With collision-limit rate theory on CCSD(T)//ωB97X-D3(BJ), we obtain for the ligand-exchange pathway from Zr(CH$_{3}$)F$_{3}$ + Al(CH$_{3}$)$_{3}$ to Zr(CH$_{3}$)$_{2}$F$_{2}$ + Al(CH$_{3}$)$_{2}$F in the gas phase (remark: not checked against measurements; no saddle was found, and the real rate may be far lower; the pair may be trapped as a complex) an upper-bound log₁₀[k$_{∞}$(100 °C)/(cm³ molec⁻¹ s⁻¹)] of -11.6, an upper-bound log₁₀[k$_{∞}$(200 °C)/(cm³ molec⁻¹ s⁻¹)] of -10.9, an upper-bound log₁₀[k$_{∞}$(300 °C)/(cm³ molec⁻¹ s⁻¹)] of -10.5 and an upper-bound log₁₀[k$_{∞}$(400 °C)/(cm³ molec⁻¹ s⁻¹)] of -10.2. With collision-limit rate theory on r²SCAN-D4//ωB97X-D3(BJ), we obtain for the metathesis reaction WBr5 + AlCl3 → WBr4Cl + AlBrCl2 in the gas phase (remark: not checked against measurements; no saddle was found, and the real rate may be far lower; strong spin-orbit coupling is left out) an upper-bound log₁₀[k$_{∞}$(100 °C)/(cm³ molec⁻¹ s⁻¹)] of -9.8, an upper-bound log₁₀[k$_{∞}$(200 °C)/(cm³ molec⁻¹ s⁻¹)] of -9.8, an upper-bound log₁₀[k$_{∞}$(300 °C)/(cm³ molec⁻¹ s⁻¹)] of -9.7 and an upper-bound log₁₀[k$_{∞}$(400 °C)/(cm³ molec⁻¹ s⁻¹)] of -9.7. Calculations on the ligand-exchange pathway from Ti(CH$_{3}$)$_{3}$F + Al(CH$_{3}$)$_{3}$ to Ti(CH$_{3}$)$_{4}$ + Al(CH$_{3}$)$_{2}$F in the gas phase with collision-limit rate theory on r²SCAN-D4//ωB97X-D3(BJ) (remark: not checked against measurements; no saddle was found, and the real rate may be far lower) yield an upper-bound log₁₀[k$_{∞}$(100 °C)/(cm³ molec⁻¹ s⁻¹)] of -14.1, an upper-bound log₁₀[k$_{∞}$(200 °C)/(cm³ molec⁻¹ s⁻¹)] of -13.0, an upper-bound log₁₀[k$_{∞}$(300 °C)/(cm³ molec⁻¹ s⁻¹)] of -12.3 and an upper-bound log₁₀[k$_{∞}$(400 °C)/(cm³ molec⁻¹ s⁻¹)] of -11.8. With collision-limit rate theory on PW6B95-D3(BJ)//ωB97X-D3(BJ), we obtain for the ligand-exchange pathway from HfH$_{2}$I$_{2}$ + AlH$_{3}$ to HfH$_{3}$I + AlH$_{2}$I in the gas phase (remark: not checked against measurements; no saddle was found, and the real rate may be far lower; the pair may be trapped as a complex) an upper-bound log₁₀[k$_{∞}$(100 °C)/(cm³ molec⁻¹ s⁻¹)] of -16.3, an upper-bound log₁₀[k$_{∞}$(200 °C)/(cm³ molec⁻¹ s⁻¹)] of -14.7, an upper-bound log₁₀[k$_{∞}$(300 °C)/(cm³ molec⁻¹ s⁻¹)] of -13.6 and an upper-bound log₁₀[k$_{∞}$(400 °C)/(cm³ molec⁻¹ s⁻¹)] of -12.8. Calculations on the protonolysis reaction Hf(NH$_{2}$)$_{3}$F(g) + NH$_{3}$(g) → Hf(NH$_{2}$)$_{4}$(g) + HF(g) with collision-limit rate theory on r²SCAN-D4//ωB97X-D3(BJ) (remark: the same calculation in ωB97M-V missed its lab check on rates; no saddle was found, and the real rate may be far lower) yield an upper-bound log₁₀[k$_{∞}$(100 °C)/(cm³ molec⁻¹ s⁻¹)] of -27.3, an upper-bound log₁₀[k$_{∞}$(200 °C)/(cm³ molec⁻¹ s⁻¹)] of -23.4, an upper-bound log₁₀[k$_{∞}$(300 °C)/(cm³ molec⁻¹ s⁻¹)] of -20.8 and an upper-bound log₁₀[k$_{∞}$(400 °C)/(cm³ molec⁻¹ s⁻¹)] of -19.0. With collision-limit rate theory on ωB97M-V//ωB97X-D3(BJ), we obtain for the gas-phase protolysis HfF4 + H2O2 → Hf(OOH)F3 + HF (remark: this method missed its lab check on rates; no saddle was found, and the real rate may be far lower) an upper-bound log₁₀[k$_{∞}$(100 °C)/(cm³ molec⁻¹ s⁻¹)] of -13.5, an upper-bound log₁₀[k$_{∞}$(200 °C)/(cm³ molec⁻¹ s⁻¹)] of -12.6, an upper-bound log₁₀[k$_{∞}$(300 °C)/(cm³ molec⁻¹ s⁻¹)] of -12.0 and an upper-bound log₁₀[k$_{∞}$(400 °C)/(cm³ molec⁻¹ s⁻¹)] of -11.6. With collision-limit rate theory on ωB97M-V//ωB97X-D3(BJ), we obtain for the gas-phase oxidative-addition pathway from Ni(CO)$_{3}$ + SiHCl$_{3}$ to NiH(SiCl$_{3}$)(CO)$_{3}$ (remark: this method missed its lab check on rates; no saddle was found, and the real rate may be far lower; may be far slower at low pressure; the bond is only partly broken in the product) an upper-bound log₁₀[k$_{∞}$(100 °C)/(cm³ molec⁻¹ s⁻¹)] of -10.9, an upper-bound log₁₀[k$_{∞}$(200 °C)/(cm³ molec⁻¹ s⁻¹)] of -11.7, an upper-bound log₁₀[k$_{∞}$(300 °C)/(cm³ molec⁻¹ s⁻¹)] of -12.2 and an upper-bound log₁₀[k$_{∞}$(400 °C)/(cm³ molec⁻¹ s⁻¹)] of -12.4.